Task: estimate the result of a mean-field microkinetic model on r2SCAN+rVV10//rev-vdW-DF2 (worse than guessing on published processes) for thermal ALD of HfSi on Si-terminated HfSi(210) (axes b < c < a) from HfCp2Cl2, then SiH3CH3 (doses: 10 Pa for 2 s then 100 Pa for 10 s, with 5 s purges) (remark: this model missed its lab check; the model has no sink for the precursor's carbon, so any that stays limits growth; no growth of HfSi, with solid SiC favoured; that may be false, as this functional puts deposition too far uphill).
Answer: net Hf growth per cycle at 100 °C 0.00 atoms/nm², net Si growth per cycle at 100 °C 0.00 atoms/nm², net Hf growth per cycle at 200 °C 0.00 atoms/nm², net Si growth per cycle at 200 °C 0.00 atoms/nm², net Hf growth per cycle at 300 °C 0.00 atoms/nm² and net Si growth per cycle at 300 °C 0.00 atoms/nm²